ZrSi in #225 by PET-OMat-S (machine-learned potential) -> Hill-averaged shear modulus G_H 41.52 GPa, Hill-averaged Young's modulus 110.6 GPa, elastic stiffness c11 265.1 GPa, elastic stiffness c12 31.69 GPa, elastic stiffness c44 17.17 GPa
GeSi2O6 in C222, at 12 GPa by PBE -> a 5.063 Å, calculated density 3.050 g/cc, nearest-neighbor distance averaged over all atoms 1.619 Å
beta1-NiZn, -0.8% biaxial strain in the (001) plane by PBE (remark: without LO-TO splitting) -> highest Γ-point phonon frequency 250 cm-1
In5GaAl2N8 in #8, -3.6% biaxial strain in the (001) plane by HSE06@PBE -> calculated direct gap E_g,dir 1.590 eV
AsSbSeTe2, nanosheet by HSEsol (remark: doubtful) -> electron affinity 5.0 eV
SnSiC2 in #186, -1.5% uniaxial strain along [0001], other dimensions held by GW (G₀W₀@PBE) -> calculated band gap 1.8 eV
Sn2GeSe6, nanosheet, +1.5% biaxial strain in its plane by PET-OMat-S (machine-learned potential) (remark: without LO-TO splitting) -> highest Γ-point phonon frequency 257 cm-1
CuGaSiO4 in #24, at 3 GPa by TPSS -> electron effective mass 0.55 m_e
InGaAlP3 in #8, -4.5% uniaxial strain along [010], other dimensions held by SevenNet-0 (machine-learned potential) -> ΔE vs. the undeformed cell 16.99 meV atom⁻¹, σ (uniaxial, tension positive) -5.480 GPa
Nb2TiWO8 in #8, -0.75% uniaxial strain along [001] by SevenNet-0 (machine-learned potential) -> ΔE vs. the undeformed cell 0.397 meV atom⁻¹, σ (uniaxial, tension positive) -0.893 GPa
Co2Ni3Si10 in #139, -4.5% biaxial strain in the (001) plane, other dimensions held by PBEsol -> density of states within about 0.4 eV of the Fermi energy 0.160 states/eV per atom, ΔE vs. the undeformed cell 71.45 meV atom⁻¹, average in-plane stress (tensile positive) -22.54 GPa
YNbO4 in #4 by MACE-MPA-0 (machine-learned potential) (remark: without LO-TO splitting) -> highest Γ-point phonon frequency 721 cm-1 [experiment: YNbO4 (M fergusonite (monoclinic), C2/c): highest zone-centre phonon = 815 cm⁻¹ (powder, Raman-active modes only, Raman spectroscopy)]